PBEsol+U run on NbTaAs2O10 (No. 6) finished: electron effective mass m* = 0.37 m0
PBE run on Ge3CO8 (No. 5) finished: electron effective mass m* = 0.50 m0